When AsLiSr (No. 187) (temperature: 300, grain: 50) is calculated with Boltzmann equation in PET-MAD, on a structure that the potential relaxed and DFT didn't, the mean lattice thermal conductivity in grains of 50 nm at 300 K by the Boltzmann equation in a learned potential is 3.05 W/(m K).
We ran Boltzmann equation in PET-OMat, on a structure that the potential relaxed and DFT didn't on Fe4O9Ta2 (No. 165) (temperature: 300, grain: 50) and found that its mean lattice thermal conductivity in grains of 50 nm at 300 K by the Boltzmann equation in a learned potential is 2.47 W/(m K).
We ran Boltzmann equation in PET-MAD, on a structure that the potential relaxed and DFT didn't on CaOs2O6 (P-31m) (temperature: 300, grain: 50) and found that its mean lattice thermal conductivity in grains of 50 nm at 300 K by the Boltzmann equation in a learned potential is 4.52 W/(m K).
We ran Boltzmann equation in PET-MAD, on a structure that the potential relaxed and DFT didn't on AlCaLiSb2 (No. 156) (temperature: 300, grain: 50) and found that its mean lattice thermal conductivity in grains of 50 nm at 300 K by the Boltzmann equation in a learned potential is 2.92 W/(m K).
When Te2W (No. 194) (temperature: 300, grain: 50) is calculated with Boltzmann equation in PET-MAD, on a structure that the potential relaxed and DFT didn't, the mean lattice thermal conductivity in grains of 50 nm at 300 K by the Boltzmann equation in a learned potential is 2.40 W/(m K).
When Cu6O8Pb (No. 225) (temperature: 300, grain: 50) is calculated with Boltzmann equation in PET-OMat, on a structure that the potential relaxed and DFT didn't, the mean lattice thermal conductivity in grains of 50 nm at 300 K by the Boltzmann equation in a learned potential is 4.65 W/(m K).
We ran Boltzmann equation in PET-OMat, on a structure that the potential relaxed and DFT didn't on CuO2V (No. 166) (temperature: 300, grain: 50) and found that its mean lattice thermal conductivity in grains of 50 nm at 300 K by the Boltzmann equation in a learned potential is 10.36 W/(m K).
When O8Pt3Ti (No. 2) (temperature: 300, grain: 50) is calculated with Boltzmann equation in PET-MAD, on a structure that the potential relaxed and DFT didn't, the mean lattice thermal conductivity in grains of 50 nm at 300 K by the Boltzmann equation in a learned potential is 7.37 W/(m K).
When Cu3VS4 (P-43m) (temperature: 300, grain: 50) is calculated with Boltzmann equation in PET-MAD, on a structure that the potential relaxed and DFT didn't, the mean lattice thermal conductivity in grains of 50 nm at 300 K by the Boltzmann equation in a learned potential is 2.41 W/(m K).